Computed values

* WC-type NbN in P-6m2: DFT-LDA (remark: doubtful: it includes the strain energy of another functional's geometry) total energy with respect to the P63/mmc structure -11.58 meV atom⁻¹
* AsBeNa in F-43m: GGA-PBEsol (remark: doubtful: it includes the strain energy of another functional's geometry) total energy with respect to the P63/mmc structure 291.0 meV atom⁻¹
* BN in F-43m: TPSS (remark: doubtful: it includes the strain energy of another functional's geometry) total energy with respect to the P63/mmc structure 54.76 meV atom⁻¹
* β-potassium carbonate in C2/c: PET-MAD-S 1.6 (machine-learned potential) total energy with respect to the P63/mmc structure -12.73 meV atom⁻¹